First-principles data

[r2SCAN meta-GGA] C14 LuMg2 (P63/mmc): Lu 5d projected DOS at the Fermi level (states/eV per Lu atom) = 1.46, Lu 4f projected DOS at the Fermi level (states/eV per Lu atom) = 0.001
[r2SCAN meta-GGA] RhIrPt14 (Amm2): Rh 4d projected DOS at the Fermi level (states/eV per Rh atom) = 1.87, Ir 5d projected DOS at the Fermi level (states/eV per Ir atom) = 1.92, Pt 5d projected DOS at the Fermi level (states/eV per Pt atom) = 1.46
[r2SCAN meta-GGA] FeNi9Cu2 (P4/mmm): Fe 3d projected DOS at the Fermi level (states/eV per Fe atom) = 0.35, Ni 3d projected DOS at the Fermi level (states/eV per Ni atom) = 0.70, Cu 3d projected DOS at the Fermi level (states/eV per Cu atom) = 0.25
[r2SCAN meta-GGA] Sc4GeC2 (Cmcm): Sc 3d projected DOS at the Fermi level (states/eV per Sc atom) = 0.27, Ge 4s projected DOS at the Fermi level (states/eV per Ge atom) = 0.011, Ge 4p projected DOS at the Fermi level (states/eV per Ge atom) = 0.20, C 2p projected DOS at the Fermi level (states/eV per C atom) = 0.088
[r2SCAN meta-GGA] ZrMnC (P-62m): Zr 4d projected DOS at the Fermi level (states/eV per Zr atom) = 0.48, Mn 3d projected DOS at the Fermi level (states/eV per Mn atom) = 0.68, C 2p projected DOS at the Fermi level (states/eV per C atom) = 0.25
[r2SCAN meta-GGA] Co2Pt3 (I4/mmm): Co 3d projected DOS at the Fermi level (states/eV per Co atom) = 0.97, Pt 5d projected DOS at the Fermi level (states/eV per Pt atom) = 0.35
[r2SCAN meta-GGA] Ca3Co2Cu2As4 (P-3m1): Ca 3d projected DOS at the Fermi level (states/eV per Ca atom) = 0.21, Co 3d projected DOS at the Fermi level (states/eV per Co atom) = 0.69, Cu 3d projected DOS at the Fermi level (states/eV per Cu atom) = 0.099, As 4s projected DOS at the Fermi level (states/eV per As atom) = 0.010, As 4p projected DOS at the Fermi level (states/eV per As atom) = 0.26
[r²SCAN+rVV10] Rb2Sc2Bi2S (I4/mmm): Sc 3d projected DOS at the Fermi level (states/eV per Sc atom) = 0.13, Bi 6s projected DOS at the Fermi level (states/eV per Bi atom) = 0.005, Bi 6p projected DOS at the Fermi level (states/eV per Bi atom) = 0.47, S 3p projected DOS at the Fermi level (states/eV per S atom) = 0.066
[r2SCAN meta-GGA] ZrNiPdSn (F-43m): Zr 4d projected DOS at the Fermi level (states/eV per Zr atom) = 0.66, Ni 3d projected DOS at the Fermi level (states/eV per Ni atom) = 0.58, Pd 4d projected DOS at the Fermi level (states/eV per Pd atom) = 0.21, Sn 5s projected DOS at the Fermi level (states/eV per Sn atom) = 0.017, Sn 5p projected DOS at the Fermi level (states/eV per Sn atom) = 0.23
[r2SCAN meta-GGA] V2MoCr (R-3m): V 3d projected DOS at the Fermi level (states/eV per V atom) = 0.65, Mo 4d projected DOS at the Fermi level (states/eV per Mo atom) = 0.48, Cr 3d projected DOS at the Fermi level (states/eV per Cr atom) = 0.78
[r2SCAN meta-GGA] MoPt2GeSi2 (Pmc2_1): Mo 4d projected DOS at the Fermi level (states/eV per Mo atom) = 0.43, Pt 5d projected DOS at the Fermi level (states/eV per Pt atom) = 0.12, Ge 4s projected DOS at the Fermi level (states/eV per Ge atom) = 0.039, Ge 4p projected DOS at the Fermi level (states/eV per Ge atom) = 0.14, Si 3p projected DOS at the Fermi level (states/eV per Si atom) = 0.091
[r2SCAN meta-GGA] La3CuGa (P21/m): La 5d projected DOS at the Fermi level (states/eV per La atom) = 0.92, La 4f projected DOS at the Fermi level (states/eV per La atom) = 0.11, Cu 3d projected DOS at the Fermi level (states/eV per Cu atom) = 0.11, Ga 4s projected DOS at the Fermi level (states/eV per Ga atom) = 0.025, Ga 4p projected DOS at the Fermi level (states/eV per Ga atom) = 0.39